Calculated properties

| Crystal | Symmetry | Theory | Bulk modulus [GPa] | experiment |
|---|---|---|---|---|
| Hf$_4$TaC$_5$ | R-3m | PET-OMAD-S (machine-learned potential) | 245 | - |
| B2 MgAg | Pm-3m | r²SCAN | 72 | bulk modulus 66.2 GPa (beta', single crystal, 250 K, from single-crystal elastic constants) |